compound & space group & functional & result \\
\hline
CrRh$_{4}$Pt & Pmmm & r2SCAN & sizes of spin moments (with spin-orbit coupling, Cr) 2.64 μB \\
CsRb$_{2}$NpF$_{6}$ & C2/m & r²SCAN+U & sizes of spin moments (with spin-orbit coupling, Np) 3.32 μB; net spin moment (with spin-orbit coupling) 3.88 μB per formula unit \\